Formula	Symmetry	Case	Functional	Remark	Result
the aqueous reaction HOCl + SiH2(OH)(SbH2) → HCl + SiH2(OH)(OSbH2)	-	undissociated molecules at 1 mol/L in pure water, no explicit solvent	PBE0-D3(BJ)/SMD//B3LYP-D4	checked against only a few measurements	Gibbs free energy of reaction at 25 °C -317.5 kJ/mol
SiO$_{2}$(101) (α-cristobalite, 4.9 single silanols/nm²)	-	reaction Ge-O-H* + SiMe3(NMe2) → Ge-O-SiMe3* + HNMe2 (next cycle's ligand exchange; following O-H* + GeCl4 → O-GeCl3* + HCl and then O-GeCl3* + H2O → O-GeCl2(OH)* + HCl and then O-GeCl2(OH)* + H2O → O-GeCl(OH)2* + HCl and then O-GeCl(OH)2* + H2O → O-Ge(OH)3* + HCl; the grafted Ge is bonded to one O of the surface), 1.63 nm² cell	RPBE//r2SCAN+rVV10	r2SCAN+rVV10 missed its lab check on barriers	activation energy from the adsorbed state 0.70 eV; E(TS) − E(separated reactants) 0.69 eV; ΔE‡_rev (adsorbed products → TS) 1.04 eV
Ga diffusion along the Σ11 (113)[1$\bar{1}$0] symmetric tilt grain boundary in fcc Rh	-	-	RPBE	the same calculation in r2SCAN missed its lab check	Q = E$_{f}$ + E$_{m}$ along [1$\bar{1}$0] (E$_{f}$ = 0 if no defect must form) 2.15 eV; Q = E$_{f}$ + E$_{m}$ along [33$\bar{2}$] (E$_{f}$ = 0 if no defect must form) 2.86 eV; activation energy difference relative to bulk diffusion, along the easiest direction -0.98 eV; activation energy in the easiest direction minus the bulk value, plus the segregation energy -1.14 eV
bulk solid phase of CuBr	F-43m	etch reaction CuBr(s) + 2 pyridine(g) → CuBr(py)2(g) (py = pyridine)	r2SCAN+rVV10	-	overall reaction energy, normalized per atom removed -0.11 eV